Calculated properties

When an O atom (neighbours Ga at 1.82 Å (which has 4 O), In at 2.10 Å (4 O), In at 2.12 Å (5 O); 3.36 Å from the defect) at an O vacancy holding one H (charge 0; as H on metal; the missing O was bonded to 1 In and 2 Zn; nearest metals Zn at 1.8 Å, In at 1.9 Å, Zn at 2.1 Å, Zn at 2.5 Å and Zn at 3.2 Å) in a-InGaZnO₄ (low density, 5.24 g/cc) is calculated with LAK on r2SCAN geometries (remark: not checked against measurements; a learned potential made the glass; this form is never the stable one in HSE06), the isotropic component of the ¹⁷O hyperfine tensor is -57.2 MHz, the principal value of A(¹⁷O) with the smallest magnitude is -46.8 MHz, the principal ¹⁷O hyperfine coupling constant of intermediate magnitude is -47.0 MHz and the principal value of A(¹⁷O) with the largest magnitude is -77.7 MHz.